Calculated properties

At the DFT (r2SCAN) level, Bi₂NiTb₅(0 1 1) in #62 shows an electron work function of 3.34 eV.

At the DFT (r2SCAN) level, Ge₆Os₇Sc₄ in #229 shows a magnetic moment per atom of 0.07 μ_B/atom.

At the a learned potential, on a structure that the potential relaxed and DFT didn't level, CuN₄ScZr₂ in #164 shows a MLIP-relaxed volume (no DFT relaxation) of 12.65 A^3/atom, a MLIP formation energy (MLIP-relaxed structure, no DFT relaxation) of -1.481 eV atom⁻¹ and a ML-potential decomposition energy (negative if stable, structure relaxed by the potential and not by DFT) of 45 meV atom⁻¹.

According to r2SCAN+rVV10, ClI₂La in #87 has a rigidity modulus of 13 GPa and a Young's modulus of elasticity of 33 GPa.

At the DFT (r2SCAN) level, Mn3Al4Cr2O12 in I41/amd shows a rigidity modulus of 77 GPa and a Young's modulus of elasticity of 205 GPa.

According to DFT (r2SCAN), C₁₀Ga₃InSnTa₁₄ in #156 has an incompressibility of 217 GPa.

At the DFT (r2SCAN) level, C₂N₅Ti₈(0 0 1) in #92 shows an electron work function of 3.11 eV.

At the hybrid DFT (HSE06) level, N₈Na₈SrW₂Zn in #5 shows a volume of 15.2 A^3/atom.

According to r2SCANh, GeLi₄Mg₂Se₂ in #164 has an E_form of -1.05 eV atom⁻¹.

According to DFT (r2SCAN), Ba2CuWO6 in I4/mmm has a magnetic moment per atom of 0.00 μ_B/atom.

At the DFT (r2SCAN) level, AlH₁₂Pd₃Sr₃ in #166 shows an E_form of -0.41 eV atom⁻¹.

According to r2SCAN+rVV10, FLi₅O₁₂V₄(1 0 2) in #14 (remark: the crystal distorts in a learned potential) has a semilocal electron affinity χ = E_vac − EC of 4.99 eV and a semilocal IP of 7.86 eV.

At the DFT (r2SCAN) level, HgO₅Te₂ in #60 shows an E_form of -0.87 eV atom⁻¹.

According to r2SCAN+D4, Hg₃Ra₅Sb in #65 has a barrier height for layer gliding of 6.28 meV/Å^2 and an energy barrier for interlayer sliding at the more resistant gap if two exist of 6.28 meV/Å^2.

According to DFT (r2SCAN), the (0001) surface of ZrTa2C2 in R-3m has a surface formation energy of 3.01 J/m2.

According to r2SCAN+rVV10, the (001) surface of RbPt3In5Ga in Pmmn has an electron work function of 1.79 eV.